Simulation summary

## PbSm2ZrO7 in P-4m2
r2SCAN meta-GGA results
remark: 4f levels left out
calculated band gap: 2.23 eV